| compound | symmetry | system | method | remark | result |
|---|---|---|---|---|---|
| reactant complex of the gas-phase reaction HfCpCl3 + Si(OCH3)(OSiH3)3 → Hf(OSi(OSiH3)3)Cl3 + cyclo[CH(CH3)CHCHCHCH] | - | singlet; second reactant: a molecular model of a methoxy group; surface modeled: silica | PBE0-D3(BJ)//ωB97X-D3(BJ) | not checked against measurements | 298 K enthalpy referenced to the isolated reactants -57.9 kJ mol⁻¹ |
| encounter complex of Pt(CH3)2 and CH3OH en route to the oxidative-addition product PtH(CH3O)(CH3)2 in the gas phase | - | singlet | ωB97X-D3(BJ) | - | ΔS(298 K, 1 bar) relative to separated reactants -148.2 J/(mol K); sum of Hirshfeld charges on the atoms of the first reactant -0.16 e |
| SiO2(0001) (α-quartz, 9.7 geminal SiOH/nm²) | - | etch step (*O)2SiF2 + H2S(g) → (*O)SiF2(SH) + *OH (H2S breaking the Si-O back bond), 1.44 nm² cell | rev-vdW-DF2//r2SCAN+rVV10 | not checked against measurements | ΔE_ads prior to reaction (< 0 when bound) -0.48 eV; E_rxn (product minus isolated reactants) 0.39 eV |
| 3C-SiC | F-43m | H on C's site, charge +3, no free-carrier scattering | HSE06 (partly with r2SCAN force constants) + T-matrix and Boltzmann transport | the same calculation in r2SCAN missed its lab check on dopants that give free carriers; the defect's scattering is probably a little low; from a small supercell, whose images affect the defect strongly; rough, as an atom is too loosely held to be harmonic | 300 K lattice thermal conductivity at a defect density of 1E17 cm-3 537 W/m-K; lattice thermal conductivity at 300 K for a defect concentration of 1 × 10¹⁸ cm⁻³ 507 W/m-K; κL at 300 K with 1 × 10¹⁹ defects/cm³ 384 W/m-K; lattice thermal conductivity κL (300 K, 1e20 defects/cm³) 186 W/m-K |
| rhombohedral aluminum fluoride | - | Na_Al | DFT-HSE06 | this charge state isn't settled | Na–F nearest-neighbour bond length for charge +2 2.08 Å; off-centre displacement of the Na atom at charge +2 0.44 Å; Na–F nearest-neighbour bond length for charge +1 2.00 Å; off-centre displacement of the Na atom at charge +1 0.53 Å; Na–F nearest-neighbour bond length for charge 0 2.01 Å; off-centre displacement of the Na atom at charge 0 0.34 Å |
| surface reaction CCN_ads → C2_ads + N_ads on NiAl(110), Al/Ni termination | - | - | optB88-vdW//rev-vdW-DF2 | not checked against measurements | ΔEr (each adsorbed species calculated separately) -0.30 eV |
| OSG (SiCOH) with two methyl groups per three Si atoms (modeled as Si27C18O45H54) | - | reaction Si-O + CH3OH → Si-OCH3 + H-O of one molecule with one Si-O bond, at one 1.63 Å bond picked for a low transition state and for a low product, with the attacked Si bonded to 4 O, and the leaving O to 2 Si at an angle of 126° to the bond | transition-state theory on r2SCAN+rVV10 | not checked against measurements; the glass is a bond-switching model; no tunnelling or back reaction | log10 of the pre-exponential factor in s⁻¹ at 25 °C, including the zero-point contribution 13.6; log10 of the rate constant in s⁻¹ from the pre-reaction complex at 400 °C 3.0; common logarithm of the rate per bond in s⁻¹ at sorption equilibrium with 1 bar of gas at 400 °C -1.0; log10 of the pre-exponential factor in s⁻¹ at 400 °C, including the zero-point contribution 12.6; log10 of the rate constant in s⁻¹ from the pre-reaction complex at 900 °C 6.8; common logarithm of the rate per bond in s⁻¹ at sorption equilibrium with 1 bar of gas at 900 °C 1.4 |
| gaseous Co(SiCl3)(CO)2⁻ | - | doublet, anion of: dicarbonyl(trichlorosilyl)cobalt | ωB97X-D3(BJ) | - | r(Co-Si) 2.273 Å; central atom–ligand distance d(Co–C) 1.787 Å; ∠C–Co–C 135 degrees; angle subtended at Co by C and Si 112 degrees |
| bare Cu(111) | - | ordered monolayer of the thiol C10H5F17S (R-SH → RS* + ½ H2, R = 1H,1H,2H,2H-perfluorodecyl), 2.6 molecules per nm², 1 per cell | optB88-vdW on rev-vdW-DF2 geometries | not checked against measurements; noisy by about 0.05 eV | work function of the unfunctionalized surface 5.09 eV |
| Ge(100)-(2×1) with one Cl on each dimer atom and adsorbed Mo(CO)6 | - | coverage 0.78 per nm², intact | HSE06-D3//r2SCAN+rVV10 | not checked against measurements | adsorption energy, defined as E(adsorbate/surface) − E(surface) − E(free adsorbate) -0.50 eV |
| SiH3Cl adsorbed on Co/Si-terminated CoSi2(110) | - | - | r2SCAN+rVV10//rev-vdW-DF2 | the same calculation in rev-vdW-DF2 missed its lab check on binding energies; some starts fell apart, so it may be short-lived | harmonic Gibbs free energy of adsorption at 10 Pa and 200 °C 0.61 eV; harmonic Gibbs free energy of adsorption at 10 Pa and 300 °C 0.83 eV; harmonic Gibbs free energy of adsorption at 10 Pa and 400 °C 1.05 eV |
| low-density non-crystalline InGaZnO4 (mass density 5.53 g/cm³) | - | O atom (neighbours Ga at 1.83 Å (which has 4 O), In at 2.07 Å (5 O), In at 2.27 Å (5 O); 2.6 Å from the defect) at interstitial H (charge -1; as H on metal; nearest metals In at 1.9 Å, In at 2.0 Å, In at 3.6 Å, In at 3.7 Å and In at 3.7 Å) | DFT-r2SCAN | not checked against measurements; a learned potential made the glass; usually not the lowest form at this charge; without the cell's charged background, about 0.2 eV higher per unit of positive charge; with the core hole its sign may differ | initial-state O 1s binding energy relative to the average for oxygen in the defect-free film -0.47 eV; initial-state O 1s core-level binding energy shift relative to the same atom in the defect-free structure -0.79 eV |
| gas-phase silylation Pt(MeCp)(CH3)3 + SiH4 → Pt(SiH3)(CH3)3 + MeCpH | - | MeCpH: 1-methylcyclopentadiene | ωB97X-D3(BJ) | a species has a lower, rearranged form | reaction entropy change ΔS at 298 K and a pressure of 1 bar 50.8 J/(mol K); zero-point energy correction to the reaction enthalpy 4.2 kJ mol⁻¹ |
| the gas-phase ligand exchange ZrF4 + AlI3 → ZrF3I + AlFI2 | - | - | collision-limit rate theory on CCSD(T)//ωB97X-D3(BJ) | not checked against measurements; no saddle was found, and the real rate may be far lower; the pair may be trapped as a complex | log10 of an upper limit on the rate constant (cm³ molecule⁻¹ s⁻¹) at 100 °C in the high-pressure limit -9.7; log10 of an upper limit on the rate constant (cm³ molecule⁻¹ s⁻¹) at 200 °C in the high-pressure limit -9.7; log10 of an upper limit on the rate constant (cm³ molecule⁻¹ s⁻¹) at 300 °C in the high-pressure limit -9.6; log10 of an upper limit on the rate constant (cm³ molecule⁻¹ s⁻¹) at 400 °C in the high-pressure limit -9.6 |
| etch reaction in which HCl in water breaks the Zn-O bond of Zn(OH)(H2O)2-OGa(OH)2(H2O) (a cluster mimicking IGZO, ITO or another oxide of In, Ga, Zn or Sn) | - | 3 further explicit waters, etchant at 1 mol/L, its parts already together, a path on which the metal first binds the new group | ωB97M-V/SMD//B3LYP-D4 | this method missed its lab check; includes the metal's uptake of water; the metal may hold too few waters; forms with a further bridge, which can be much lower, were left out | electronic energy of the reactant complex relative to the isolated reactants -135.2 kJ mol⁻¹; electronic energy of TS1 (Zn–Cl bond formation) relative to the isolated reactants -119.0 kJ mol⁻¹; relative electronic energy of the intermediate with the bond uncleaved and a new ligand other than water at the metal center (separated reactants = 0) -149.2 kJ mol⁻¹; Eel(TS2, Zn–O cleavage) − Eel(separated reactants) -132.8 kJ mol⁻¹; ΔE_elec of the product complex vs. separated reactants -144.0 kJ mol⁻¹ |
| neutral Cl atom interacting with a neutral Ni atom in vacuum | - | lowest electronic state found, head-on collision, by centre-of-mass energy | scalar-relativistic Hartree-Fock | not checked against measurements | classical turning point at 1 eV 1.689 Å; classical turning point at 3 eV 1.613 Å; classical turning point at 10 eV 1.417 Å; classical turning point at 30 eV 1.175 Å; classical turning point at 100 eV 0.893 Å; classical turning point at 300 eV 0.689 Å |